DFT results

Zr-doped α-Ga$_2$O$_3$ (R-3c) with 3.12% of the Ga sites substituted (1.3×10²¹ cm⁻³) (periodic array of neutral dopants, at the undoped r2SCAN lattice, no spin-orbit coupling) was studied in LAK on r²SCAN geometries (remark: not checked against measurements), where its mean energy of the Zr d level in the conduction band relative to the VBM equals 5.67 eV, its lower edge of the resonant Zr d level in the CB with respect to the VBM equals 5.60 eV, its high-energy edge of the zirconium d level in the conduction band, measured from the top of the valence band equals 5.77 eV, its fractional occupancy f of the Zr d resonance in the conduction band equals 0.0 % and its Zr character of the Zr d level in the conduction band equals 72 %.